amorphous HfO2 with a surface F density of 6.7 nm⁻², bis(ethylcyclopentadienyl)ruthenium adsorbed on a full inhibitor layer of aniline (bound by aniline → aniline*; 3.3 per nm²), less one molecule per cell,, 1.19 nm² cell by r2SCAN+rVV10 (remark: not checked against measurements; one patch of a glass that a learned potential made; the slab has a lower form) → adsorption energy for molecular (undissociated) adsorption, negative if favourable -1.10 eV
bare TiN(100), H2 adsorbed on a full inhibitor layer of hexafluoroacetylacetone (enol) (bound by Hhfac → C5HO2F6* + ½ H2; 2.8 per nm²), 1.78 nm² cell by r2SCAN+rVV10 (remark: this method missed its lab check on layers' densities and losses) → adsorption energy for molecular (undissociated) adsorption, negative if favourable -0.24 eV
clean W(110), tricarbonyl(cycloheptatriene)molybdenum adsorbed on a full inhibitor layer of pyridine (bound by pyridine → C5H4N* + ½ H2; 4.7 per nm²), less one molecule per cell,, 1.48 nm² cell by r2SCAN+rVV10 (remark: not checked against measurements) → adsorption energy for molecular (undissociated) adsorption, negative if favourable -1.15 eV
(0001)-oriented Ru with a (2×2) superstructure of hcp-bound O (one O per four surface Ru atoms), tetrakis(dimethylamido)hafnium adsorbed on a full inhibitor layer of aniline (bound by aniline → C6H6N* + ½ H2; 4.0 per nm²), 1.76 nm² cell by rev-vdW-DF2//r2SCAN+rVV10 (remark: not checked against measurements) → adsorption energy for molecular (undissociated) adsorption, negative if favourable -0.61 eV
methylated amorphous SiO2 (a model of SiOCH), with 2.8 Si-CH3 and 1.4 OH per nm², (1,3-cyclohexadiene)(methylcyclopentadienyl)iridium adsorbed, 1.45 nm² cell by rev-vdW-DF2//r2SCAN+rVV10 (remark: not checked against measurements; one patch of a glass that a learned potential made; the slab may have a lower form) → adsorption energy for molecular (undissociated) adsorption, negative if favourable -0.70 eV
bare Cu(111), RuO4 adsorbed on a full inhibitor layer of octylphosphonic acid (bound by OctPO3H2 → PC8H18O3* + ½ H2; 5.4 per nm²), 1.48 nm² cell by optB88-vdW//r2SCAN+rVV10 (remark: not checked against measurements) → adsorption energy for molecular (undissociated) adsorption, negative if favourable -0.44 eV